DFT results

Within r2SCAN, the V_N–Br complex in TaN (P-62m) (Br with 5 Ta and 6 N neighbors) is found to have a Bader charge of Br of -0.85 e and a Bader volume of Br of 16.2 Å³.